DFT results

GGA-PBEsol predicts that a sheet of CoCrCl6 (+2% uniaxial strain along a shortest lattice vector) has a magnetization M of 0.38 μB/atom.
GW (G0W0 from LDA) gives LiF (Fm-3m) a calculated bandgap energy of 14.87 eV. Experiment gives it a band gap of 13.6 eV (direct).
rigid-ion Morse (force field) gives orthorhombic ordered Sn0.75Ge0.25O2 (Pmmm) an E − E(Pmm2 ordering) of 7.002 meV/atom.
GGA-PBEsol predicts that monoclinic Fe5Ni3 intermetallic (C2) (-4.5% strain along [010], no Poisson relaxation) has a magnetization M of 1.67 μB/atom. Experiment gives unstrained Fe0.625Ni0.375 (alloy) a saturation moment per atom of 1.914 μB (2 K, mean moment, mainly fcc).
PET-OMat-S (machine-learned potential) gives tetragonal strontium copper sulfide (SrCu2S2) (I4/mmm) (remark: without LO-TO splitting) a highest phonon wavenumber at q = 0 (without LO–TO splitting) of 295 1/cm.
GGA-PBE predicts that hexagonal lanthanum bismuth iron oxide (La2BiFeO6) (P-6m2) has a magnetization M of 0.42 μB/atom.
HSE06@PBE predicts that a sheet of Na2H6SnO6 has a calculated direct gap Eg,dir of 5.720 eV.
SCAN gives CoPd (Pmm2) (spins ferromagnetic) a DOS within ~0.2 eV of EF of 0.798 states/eV per atom, a spin polarization near EF of -68.95 % and a maximum atom-resolved spin moment of 2.100 μB. In the lab, CoPd (phase not stated) shows an ordered moment of 2 μB (for Co, neutron diffraction).